DFT results

## melt-quenched amorphous InGaZnO4 (quench rate 270 K/ps), Ga atom (bonded to 4 O; 3.28 Å from the defect) at an O vacancy holding one H (charge -1; as H on metal; the missing O was bonded to 1 In, 1 Ga and 1 Zn; nearest metals Zn at 1.5 Å, Ga at 2.0 Å, In at 2.8 Å, In at 3.2 Å and Ga at 3.3 Å)
DFT-r2SCAN results
remark: such values missed their lab check; a learned potential made the glass; it may ionize in a larger cell; metals trap two of the electrons, and in HSE06 such forms are almost never as stable as charge +1
⁷¹Ga C_Q: -22.5 MHz
quadrupolar asymmetry parameter ηQ: 0.74